- SnSi2Ge3 in Imm2, (010) surface, 18.4 Å film, hydrogen-capped: GGA-PBE E$_{vac}$ − E$_{CBM}$ 3.79 eV
- PdNiSi$_4$(11$\bar{2}$0) slab in R$\bar{3}$m, 7.9 Å film: GGA-PBEsol average DOS within approximately ±0.2 eV of the Fermi level 0.288 states/eV per atom
- Hf$_2$CSi in Imm2: GGA-PBEsol average DOS within approximately ±0.4 eV of the Fermi level 0.651 states/eV per atom
- Ni$_2$Si in Pnma, neutral nickel vacancy (site 1 of 2), 24-atom cell: optB88-vdW average DOS within approximately ±0.4 eV of the Fermi level 0.410 states/eV per atom
- LiBr in I4/mmm, neutral bromine vacancy, under +2% of biaxial strain in the (001) plane, 32-atom cell: GGA-PBE mean radial displacement of the defect's first coordination shell (positive outward) -0.025 Å, largest displacement of a host atom 0.119 Å
- InAl$_2$GaO$_6$ in R3: LDA (remark: doubtful: it includes the strain energy of another functional's geometry) formation energy referenced to the R3 phases of InGa$_3$O$_6$ and InAl$_3$O$_6$ -2.620 meV per atom
- WO3 in Pm-3m, neutral O vacancy, 32-atom cell: vdW-DF (remark: doubtful: the moment doesn't fit the electron count, so bands are partly filled on this k-mesh) calculated largest energy gap near the Fermi level 0.550 eV, calculated E$_{gap}$ (HOMO-LUMO) 0.000 eV; vs measured: undoped WO3 (P21/c): band gap 2.8 eV (approximate)
- ordered Sc$_{0.5}$Al$_{0.5}$N, (110) slab, about 8 Å thick ({100} on the underlying cubic axes), with Lu for the outermost Sc: GGA-PBE ionization potential (IP) 2.19 eV
- ordered Zr$_{0.5}$Ti$_{0.5}$N(110) slab in P4/mmm, 11.0 Å film: GGA-PBEsol average DOS within approximately ±0.2 eV of the Fermi level 0.402 states/eV per atom
- Sc$_5$Ga$_3$O$_{12}$ in R3: r²SCAN formation energy referenced to the R$\bar{3}$c phases of Sc$_2$O$_3$ and Ga$_2$O$_3$ 30.39 meV per atom
- Sr2N in R-3m, (11-20) surface, 7.6 Å film: GGA-PBE ionization potential (IP) 1.93 eV
- Y$_2$Sc$_2$AlInN$_6$ in C2: GGA-PBEsol formation enthalpy -1.62 eV/atom
- MgZn$_3$Ge$_4$O$_{12}$ in C2: LDA+U calculated VBM–CBM gap 2.21 eV
- MoCoSi in F$\bar{4}$3m, niobium-for-molybdenum substitution, 1 in 8: GGA-PBEsol (remark: doubtful) average DOS within approximately ±0.4 eV of the Fermi level 0.949 states/eV per atom, near-E$_F$ spin polarization 21.50 %
- CoNiSi$_2$(100) slab in P2$_1$, 4.4 Å film: MACE-MPA-0 (machine-learned potential) γ$_{surf}$ 1.38 J/m2
- WAl$_{12}$ in Im$\bar{3}$, gallium-for-aluminum substitution, 1 in 24: r²SCAN lattice parameter a 7.531 Å, mean dopant-site bond length (CN = 11) 2.818 Å, relative change in volume per atom -0.041 %
- HfTaNbC$_3$ in Imm2: r²SCAN formation enthalpy -0.88 eV/atom
- Mn$_2$NiO$_3$(10$\bar{1}$0) slab in P$\bar{3}$m1, 8.0 Å film: GGA-PBEsol (remark: doubtful) mean NN distance 1.951 Å, distance between the top and bottom atomic planes of the slab 6.682 Å, shortest interatomic distance 1.877 Å
- ordered NaCl$_{0.6}$Br$_{0.4}$(001) slab in C2/m, 12.8 Å film: GGA-PBEsol γ$_{surf}$ 0.22 J/m2
- ordered Sn$_{0.25}$Ge$_{0.75}$(11$\bar{2}$0) slab in R3m, 6.3 Å film, hydrogen-capped: r²SCAN ionization potential (IP) 4.74 eV
- Al$_3$As$_2$Sb in I$\bar{4}$m2: GGA-PBEsol V/N 24.8 Å³/atom
- PtRu$_2$GaAl$_2$ in Cmmm: GGA-PBEsol (remark: doubtful: it includes the strain energy of another functional's geometry) formation enthalpy -0.72 eV/atom
- ordered Cd$_{0.5}$Zn$_{0.5}$S in P$\bar{4}$m2, neutral cadmium antisite on the sulfur site, 32-atom cell, from the pure elements: GGA-PBE defect formation enthalpy ΔH$_f$ 3.95 eV
- FeCo$_3$(11$\bar{2}$0) slab in P$\bar{6}$m2, 3.7 Å film: revPBE net magnetization 2.08 Bohr magnetons per atom
- RhNiAl$_2$ in P4/mmm: r²SCAN lattice parameter a 2.934 Å, c-axis lattice parameter 5.812 Å, D$_{calc}$ 7.155 g cm⁻³, mean NN distance 2.515 Å, shortest interatomic distance 2.497 Å
- 3C-SiC(110) slab, 6.2 Å film, hydrogen-capped: GGA-PBEsol z$_{max}$ − z$_{min}$ of the non-H nuclei in the slab 4.608 Å, d$_{min}$ (non-H atoms only) 1.871 Å
- Li$_3$SbTe$_4$ in P$\bar{4}$3m, neutral tellurium antisite on the antimony site, 32-atom cell, from the pure elements: r²SCAN (remark: doubtful: it includes the strain energy of another functional's geometry) defect formation enthalpy ΔH$_f$ 1.29 eV
- FeNiB$_2$(010) slab in Amm2, 8.7 Å film: WC average DOS within approximately ±0.2 eV of the Fermi level 0.522 states/eV per atom, near-E$_F$ spin polarization -19.00 %, largest local spin magnetic moment μ$_{spin}$ 2.129 μB
- MgGeO$_3$(001) slab in C2/m, 17.8 Å film: GGA-PBE ionization potential (IP) 7.00 eV
- InAlP2 in R3m, neutral Al vacancy (site 3 of 4), 48-atom cell, from the pure elements: PBE+D3(BJ) (remark: doubtful: it includes the strain energy of another functional's geometry) defect formation enthalpy ΔH$_f$ 5.06 eV
- Be3ZnO4 in Amm2: GGA-PBEsol calculated VBM–CBM gap 3.57 eV
- NbSiC$_2$ in P6$_3$mc: SevenNet-0 (machine-learned potential) (remark: doubtful: it relaxed to a cell whose proportions differ from the given one's by over 8%) compression modulus 186 GPa